Simulation summary

We ran r²SCAN on trigonal Sr₃LaTa₃Nb₆Te₃O₃₆ (No. 164) and found that its bulk modulus is 95 GPa.

When niobium trisulfide-I is calculated with r2SCAN+rVV10, the volume per atom is 19.2 Å3/atom.

When monoclinic HgTeS₃ (No. 14) is calculated with HSE06, the computed minimum vertical gap between the valence and conduction bands is 2.65 eV and the computed band gap with SOC is 2.53 eV.

When monoclinic PbMgCd₄O₂(OH)₆F₄ (No. 6) is calculated with r2SCAN+rVV10, the energy relative to the most stable decomposition products is 12 meV/atom and the cohesion energy is 3.79 eV/atom.